## RhPdSi2 (space group P21/m)
DFT-r2SCAN results
volume: 14.3 Å³ per atom